Calculated properties

At the r²SCAN level, ThHfN2Te (I4mm) shows an electron effective mass m* of 1.47 m0.

According to r2SCAN+rVV10, AsTeI (P3m1) has an electron effective mass m* of 0.54 m0.

According to r2SCAN+rVV10, CrSBr (Pmmn) has an electron effective mass m* of 0.67 m0.

According to r2SCAN+rVV10, cotunnite-type PbBr2 (Pnma) has an electron effective mass m* of 0.65 m0.

According to r2SCAN+rVV10, Sn3O4 (P2_1/c) has an electron effective mass m* of 0.57 m0.

At the r2SCAN+rVV10 level, GaGeSe (P6_3mc) shows an electron effective mass m* of 0.12 m0.

At the r2SCAN+rVV10 level, ordered InI0.5Br0.5 (Pmmn) shows an electron effective mass m* of 0.24 m0.

According to r²SCAN, Ca3FeAs3 (Pnma) has an electron effective mass m* of 2.41 m0.